Simulation summary

DFT-r2SCAN predicts that Pt$_3$S$_8$V$_2$ in Pbam has a cell volume per atom of 19.2 Å^3/atom.
r2SCAN+rVV10 predicts that F$_2$LiNa in P3m1 has a cell volume per atom of 11.3 Å^3/atom.
DFT-r2SCAN predicts that C$_2$CoPa in Amm2 has a cell volume per atom of 12.1 Å^3/atom.
DFT-HSE06 gives LiYS2 in R-3m a cell volume per atom of 20.2 Å^3/atom.
DFT-r2SCAN gives LaSi$_3$Ti in P6$_3$/mmc a cell volume per atom of 19.3 Å^3/atom.
r2SCAN+rVV10 predicts that CsAlGeSe4 in I-4 has a cell volume per atom of 31.3 Å^3/atom.
DFT-PBE gives MgY$_2$Zn$_2$ in Cmmm a cell volume per atom of 23.4 Å^3/atom.
r2SCAN+rVV10 predicts that Br$_6$CsPb$_2$Rb in I-42m has a cell volume per atom of 38.8 Å^3/atom.
DFT-r2SCAN predicts that As$_2$CsCuTi in I-4m2 (spin polarization neglected) has a cell volume per atom of 25.7 Å^3/atom.
DFT-r2SCAN predicts that CaGe$_2$Ir$_2$ in I4/mmm has a cell volume per atom of 17.9 Å^3/atom.
DFT-r2SCAN predicts that InLi$_2$Zr in Fm-3m has a cell volume per atom of 17.4 Å^3/atom.
DFT-r2SCAN gives LaPd$_3$Si$_2$ in P6/mmm a cell volume per atom of 17.8 Å^3/atom.